First-principles data

Calculations on the (001) surface of B19 WIr [Pmma] with RPBE yield an adsorption energy of whole H2O in RPBE of -0.13 eV.